First-principles data

TiMo3N(001) surface in P4/nmm; r²SCAN; γ_surf: 1.70 J/m²
Sc4Co2Cd2In3 in P2/m, (10-2) surface; r²SCAN; work function Φ: 3.42 eV
PbSnIr2O6 in P63/m, temperature: 300; HSE; phonon thermal conductivity along c at 300 K from Boltzmann transport calculations with the HSE06 hybrid functional: 2.61 W/m·K
zincblende MgSe; HSE; computed VBM–CBM gap: 3.67 eV; vs measured: band gap 4.05 eV (zinc blende, 300 K)
TiAlB4 in P6/mmm; anisotropic Eliashberg theory in r2SCAN; anisotropic Eliashberg Tc (r2SCAN): 0.8 K
NbMn2Co4Al in P4/mmm; phonons alone in PBEsol, with the spins held in order, at 300 K; intrinsic (phonon-limited) resistivity ρ at 300 K: 23.02 μΩ cm
Hf2InP in P63/mmc; r²SCAN; formation enthalpy: -0.86 eV/atom
Na2NiSnO4 in P2/m; r2SCAN+U; formation enthalpy: -1.80 eV/atom